Computed values

δ-Al3Pd2 (P-3m1, no. 164), vanadium dopant on an Al site (6-fold site), on 1 of 18 sublattice sites by PBEsol -> near-Fermi-level density of states (DOS, window half-width ≈ 0.4 eV) 0.367 states/eV per atom, DOS spin polarization near EF 23.98 %, largest on-site spin moment 1.868 μB
RuMoV2 (P4/mmm, no. 123), Ir(Ru), on 1 of 8 sublattice sites by HISS -> near-Fermi-level density of states (DOS, window half-width ≈ 0.4 eV) 0.419 states/eV per atom
ZnNi2Ta (P4/mmm, no. 123) by WC -> near-Fermi-level density of states (DOS, window half-width ≈ 0.4 eV) 0.611 states/eV per atom
MoZrSi4C6 (Pmm2, no. 25) by TASK -> near-Fermi-level density of states (DOS, window half-width ≈ 0.4 eV) 0.166 states/eV per atom
MgCe2Si2 (P4/mbm), neutral Si-on-Mg antisite, 30-atom cell by PBEsol -> near-Fermi-level density of states (DOS, window half-width ≈ 0.4 eV) 3.164 states/eV per atom, total spin moment per cell 7.57 μB, largest on-site spin moment 0.545 μB
TaZrHfS6 (P3m1, no. 156) by r2SCAN+rVV10 -> near-Fermi-level density of states (DOS, window half-width ≈ 0.4 eV) 0.263 states/eV per atom
Ga4AgIr3La2 (P-4m2, no. 115), La(Ga)⁰ (site 2 of 3), 30 atoms/cell by r2SCAN -> near-Fermi-level density of states (DOS, window half-width ≈ 0.4 eV) 0.583 states/eV per atom
InZr4N3 (P63/mmc, no. 194), C(N) (site 2 of 2), on 1 of 18 sublattice sites by HSE06 -> near-Fermi-level density of states (DOS, window half-width ≈ 0.4 eV) 0.215 states/eV per atom
Ta2CuPtPd12 (I4/mmm) by PBEsol -> near-Fermi-level density of states (DOS, window half-width ≈ 0.4 eV) 0.728 states/eV per atom, isotropic shear modulus μ (Hill approximation) 81.19 GPa, Young's modulus E in the Hill approximation 216.8 GPa, C11 278.1 GPa, C12 183.1 GPa, C13 191.6 GPa
Zr2WCrMo2 (C2/m) by r2SCAN -> near-Fermi-level density of states (DOS, window half-width ≈ 0.4 eV) 0.601 states/eV per atom, energy relative to the composition-weighted average of Zr2WMo3 and Zr2WCr3 in their R-3m forms 9.177 meV/atom
Al3Ag5 (P-4m2, no. 115) by OFR2 -> near-Fermi-level density of states (DOS, window half-width ≈ 0.4 eV) 0.272 states/eV per atom
Ru3V2 (I4/mmm, no. 139), v(Ru)⁰ (4-fold site), 25 atoms/cell by PBEsol -> near-Fermi-level density of states (DOS, window half-width ≈ 0.4 eV) 0.935 states/eV per atom
ZrHf4CN4 (I4mm, no. 107), V(C)⁰, 50 atoms/cell by AM05 -> near-Fermi-level density of states (DOS, window half-width ≈ 0.4 eV) 0.279 states/eV per atom
Sc2RhZn (Fm-3m) by HSE06 -> near-Fermi-level density of states (DOS, window half-width ≈ 0.4 eV) 0.479 states/eV per atom
CrScO4 (I41/amd, no. 141) by PBEsol -> near-Fermi-level density of states (DOS, window half-width ≈ 0.4 eV) 0.405 states/eV per atom, DOS spin polarization near EF 89.46 %, largest on-site spin moment 0.764 μB
Bi3In13 (Amm2, no. 38), H(i)⁰, 32 atoms/cell by LDA -> near-Fermi-level density of states (DOS, window half-width ≈ 0.4 eV) 0.456 states/eV per atom
CaMg5Sc4 (P4/mmm), neutral Mg vacancy (site 3 of 3), 40-atom cell by HISS -> near-Fermi-level density of states (DOS, window half-width ≈ 0.4 eV) 0.720 states/eV per atom
RhScSi3 (Cmmm, no. 65) by LDA (VWN) -> near-Fermi-level density of states (DOS, window half-width ≈ 0.4 eV) 0.460 states/eV per atom
L12 Cu3Pd (Pm-3m, no. 221), Mo(Pd), doped with 25% molybdenum by HSE06 -> near-Fermi-level density of states (DOS, window half-width ≈ 0.4 eV) 0.378 states/eV per atom
Ag4TeS5 (I4/m, no. 87) by WC -> near-Fermi-level density of states (DOS, window half-width ≈ 0.4 eV) 0.452 states/eV per atom
cubic Laves phase Co2Ti, Ba(Ti), on 1 of 8 sublattice sites by r2SCAN -> near-Fermi-level density of states (DOS, window half-width ≈ 0.4 eV) 1.293 states/eV per atom
Sn4NiIr7 (C2/m, no. 12) by HSEsol -> near-Fermi-level density of states (DOS, window half-width ≈ 0.4 eV) 0.421 states/eV per atom
Pt13Ag3 (Amm2), In substituting for Ag (next to 1 Ag and 11 Pt), 1 in 6 by HISS -> near-Fermi-level density of states (DOS, window half-width ≈ 0.4 eV) 0.747 states/eV per atom
CuTi3 (Pm-3n, no. 223), Ti(Cu)⁰, 32 atoms/cell by HSE06 -> near-Fermi-level density of states (DOS, window half-width ≈ 0.4 eV) 0.857 states/eV per atom